{"compound": "CuAl₂", "space_group": "I4/mcm", "system": "freestanding 1.41 nm thick membrane with (110) surface orientation, made, 13 atomic layers, both faces Al-terminated and cut 1.35 Å above the next Al layer, 300 K, current along [001]", "method": "PBEsol on rescaled r²SCAN geometries", "remark": "not checked against measurements", "ballistic Landauer conductance per width [G₀/nm]": 14.2, "ballistic conductance per unit area [×10¹⁵ S/m²]": 0.777, "ratio of ballistic conductance per cross-sectional area to that of the bulk": 0.680, "bulk-normalized conductivity (CRTA, same τ as bulk)": 0.510}
{"compound": "baddeleyite-type HfO₂", "system": "interstitial B atom, net spin 0 μB at charge +3 and 1 μB at charge +2, in a metastable form at charge +3", "method": "hybrid DFT (HSE06)", "remark": "one charge is never the lowest (negative U); such energies were too low in their lab check", "vertical absorption energy for exciting an electron from the defect at charge +2 to the conduction band [eV]": 3.64}
{"compound": "transition state of the gas-phase reaction Hf(N(CH3)2)3Cp + SiH3OH → Hf(N(CH3)2)2(OSiH3)Cp + HN(CH3)2", "system": "singlet path; second reactant: a molecular model of a lone silanol, in its smallest model; surface modeled: silica", "method": "ωB97X-D3(BJ)", "length of the developing hydrogen–nitrogen bond [angstrom]": 1.68, "forming-bond H-N Mayer BO": 0.11}
{"compound": "Nd-doped layered hexagonal GaN (33.3% of cation sites, layers held flat)", "system": "stress-free, one quasi-random Ga32Nd16N48 cell", "method": "HSE06 on r²SCAN+rVV10 geometries", "remark": "this method missed its lab check; 4f levels left out", "calculated E_g (counting any defect levels) [eV]": 2.12}
{"compound": "F-substituted ScSi(010) (Sc-terminated, one Sc → F, site depth 4.8 Å)", "system": "axes c < a < b, F relaxes off the site", "method": "RPBE on rescaled rev-vdW-DF2 geometries", "remark": "the same calculation in rev-vdW-DF2 missed its lab check on pure metals", "E_f(F_Sc) vs. HF(g) − 0.5 H₂(g) and solid Sc [eV]": 2.58}
{"compound": "NbSiAs", "space_group": "P4/nmm", "system": "r2SCAN structure", "method": "HSE06 + Boltzmann transport with a constant mean free path", "remark": "the same calculation in r2SCAN missed its lab check; the mean Hall coefficient's sign depends on the scattering that is assumed", "low-field ordinary Hall constant at 295 K for a field applied along the a direction (positive if hole-like) [×10⁻¹⁰ m³/C]": -9.87, "low-field ordinary R_H (295 K, H ∥ c) [×10⁻¹⁰ m³/C]": 21.2, "orientation-averaged normal Hall coefficient at 295 K (low field, negative for n-type conduction) [×10⁻¹⁰ m³/C]": 0.480}
{"compound": "bare Mo(110)", "system": "reaction TaCl5 → TaCl4* + Cl* at a full inhibitor layer of butanethiol (bound by BuSH → C4H9S* + ½ H2; 5.9 per nm²), less one molecule per cell,, 1.54 nm² cell, gas at 10 Pa", "method": "transition-state theory on optB88-vdW//r²SCAN+rVV10", "remark": "not checked against measurements; from a constrained structure, not a true saddle; its electronic state is in doubt; the adsorbed precursor is ionized, so this holds only at about one per cell; the product can fall back, so it assumes a further step that takes 1 s; the top may be a constrained point on the way into the layer; with estimated vibrations", "log10(net TOF / s⁻¹) at 250 °C, without competing reactions": -13.3, "log10(net TOF / s⁻¹) at 400 °C, without competing reactions": -13.4, "log10(net TOF / s⁻¹) at 550 °C, without competing reactions": -13.5}
{"compound": "SrPt2As2", "space_group": "P21/c", "system": "r2SCAN structure, axes b < c < a", "method": "LAK + Boltzmann transport with a constant mean free path", "remark": "the same calculation in r2SCAN missed its lab check; a component's sign depends on the scattering that is assumed; so anisotropic that a polycrystal's value can lie far from the mean", "orientation-averaged normal Hall coefficient at 295 K (low field, negative for n-type conduction) [×10⁻¹⁰ m³/C]": -0.027}
{"compound": "amorphous WO₃, OH coverage 4.1 nm⁻² (native WOx model)", "system": "(benzene)(1,3-cyclohexadiene)ruthenium adsorbed, 1.46 nm² cell", "method": "HSE06-D3(BJ)//r²SCAN+rVV10", "remark": "not checked against measurements; one patch of a glass that a learned potential made", "energy of molecular adsorption, with negative values meaning bound [eV]": -0.92}
{"compound": "Si", "space_group": "Fd-3m", "system": "ordered alloy with As on 1 of 16 Si sites, neutral Si15As cell of symmetry F-43m, in shear on (111) along [11-2], other stresses relaxed", "method": "DFT (r2SCAN)", "stored elastic energy under 38.5% shear deformation [meV per atom]": 275.2, "stored elastic energy under 42% shear deformation [meV per atom]": 314.6, "stored elastic energy under 45.5% shear deformation [meV per atom]": 355.0, "stored elastic energy under 49% shear deformation [meV per atom]": 392.9}
{"compound": "wurtzite AlN with Mg on 8.33% of the cation sites and Hf on 8.33% of the cation sites", "system": "(0001) film at -1% biaxial strain, one quasi-random Al40Mg4Hf4N48 cell, single domain", "method": "DFT (r2SCAN)", "remark": "not checked against measurements", "piezoelectric constant e33 [C/m²]": 1.63, "piezoelectric constant e31 [C/m²]": -0.69, "piezoelectric constant e15 [C/m²]": -0.37, "effective e31 of a clamped film [C/m²]": -1.26}
{"compound": "gas-phase dissociative electron attachment e⁻ + HfCpCl → HfCl + Cp⁻", "method": "ωB97M-V//ωB97X-D3(BJ)", "remark": "not checked against measurements; a ground state's spin is unsure; spin-contaminated", "0 K thermochemical threshold energy [eV]": 2.85}
{"compound": "an isolated pair of neutral Cr and W atoms", "system": "lowest electronic state found, positive if the W end is positive", "method": "scalar-relativistic r²SCAN", "electric dipole moment at an internuclear distance of 0.3 Å [D]": 0.48, "electric dipole moment at an internuclear distance of 0.35 Å [D]": 0.89, "electric dipole moment at an internuclear distance of 0.4 Å [D]": -0.50, "electric dipole moment at an internuclear distance of 0.45 Å [D]": -3.34, "electric dipole moment at an internuclear distance of 0.5 Å [D]": 0.99, "electric dipole moment at an internuclear distance of 0.6 Å [D]": 0.26}
{"compound": "gaseous HfEt⁺", "system": "singlet, rearranged, cation of: ethylhafnium", "method": "r²SCAN-D4//ωB97X-D3(BJ)", "E_el(S = 1) − E_el(S = 0) [eV]": 0.08}
{"compound": "chlorinated α-Al₂O₃(0001) (terminal Cl: 5.1 nm⁻², bridging OH: 5.1 nm⁻²)", "system": "etch step *AlCl + HCl(g) → *AlCl-Cl + H (on 1 Cl) (HCl splitting its H-Cl bond), 1.37 nm² cell", "method": "HSE06-D3(BJ)//r²SCAN+rVV10", "calculated E_gap (thin slab, incl. surface states, before reaction) [eV]": 6.88, "vacuum-aligned HOMO level of the starting slab [eV]": -9.46, "slab conduction band minimum (CBM) including surface states, relative to vacuum, before reaction [eV]": -2.58, "calculated band gap of the thin slab at the transition state, including surface states [eV]": 6.87}
{"compound": "α-MoO₃ (010), clean surface", "system": "ligand transfer O* + TiF4 → O-TiF3* + F*, which hands F to a top Mo atom (originally bonded to 6 O), 1.29 nm² cell", "method": "r²SCAN+rVV10", "remark": "the slab may be too thin", "ZPE(TS) − ZPE(adsorbed state) [eV]": 0.01, "ZPVE correction to the saddle-point energy relative to isolated reactants [eV]": 0.03, "change in zero-point energy on adsorption, before reaction [eV]": 0.03, "zero-point vibrational energy correction to the reaction energy, separated reactants to product [eV]": 0.03}